reduced-density amorphous InGaZnO4 (ρ = 4.75 g cm⁻³), Zn atom (bonded to 4 O; 3.84 Å from the defect) at an O vacancy (charge 0; the missing O was bonded to 1 In and 2 Ga; nearest metals In at 1.6 Å, Ga at 1.6 Å, Ga at 2.5 Å, Ga at 3.3 Å and Ga at 3.6 Å)
functional: LAK on r2SCAN geometries
remark: such values missed their lab check; a learned potential made the glass; includes a lasting rearrangement of the glass
quadrupole coupling C_Q of ⁶⁷Zn: 32.1 MHz